Calculated properties

Crystal; Space group; Theory; Result
barium copper thorium sulfide Ba2Cu2ThS5; #12; DFT-r2SCAN; "per-atom electron population of the occupied Ba(5p) states 6.0; normalized first moment of the occupied Ba 5p projected density of states about the VBM -12.89 eV; per-atom electron population of the occupied Cu(3d) states 9.7; normalized first moment of the occupied Cu 3d projected density of states about the VBM -1.85 eV; per-atom electron population of the occupied Th(6d) states 2.4; per-atom electron population of the occupied Th(5f) states 0.7"
Sr8Bi5Se; I-4; r2SCAN+rVV10; "single-crystal elastic constant C11 70.8 GPa; single-crystal elastic constant C12 16.3 GPa; single-crystal elastic constant C13 15.4 GPa; single-crystal elastic constant C33 62.5 GPa; single-crystal elastic constant C44 11.2 GPa; single-crystal elastic constant C66 16.8 GPa"
barium nickel antimonide BaNiSb; #198; r2SCAN+rVV10; "per-atom electron population of the occupied Sb(5p) states 4.3; barycentre of the filled part of the Sb 5p band referenced to the Fermi energy -2.98 eV"
alpha-B; #166; r2SCAN shifted to the HSE06 gap; "calculated offset of the absorption onset above the band gap 1.25 eV; photon energy at which the direct absorption coefficient reaches 10 μm⁻¹ 3.77 eV; α at 589 nm (direct transitions only) 0.00 per μm; ideal solar conversion efficiency of a 0.5 micron thick PV cell without phonon-assisted absorption 1.5 %"